First-principles data

According to r2SCAN meta-GGA, Ar migration by the interstitial mechanism in HfO2 (Pca21) (path: the lowest for long-range travel along one line, charge 0) (remark: it may have changed its form; not checked against measurements) has an activation energy for migration under -2% biaxial strain in the (001) plane of 1.265 eV. At the r2SCAN meta-GGA level, As migration by the interstitial mechanism in monoclinic ZrO2 (P21/c) (path: the lowest for long-range travel within one plane, charge -1) (remark: a rival form or path lies close; it may have changed its form; not checked against measurements) shows an activation energy for migration under -2% biaxial strain in the (001) plane of 1.802 eV.